At the DFT-LDA level, Si₂STeSe₂ (Cm) (remark: without LO-TO splitting) shows an ω_max(Γ) of 541 cm⁻¹.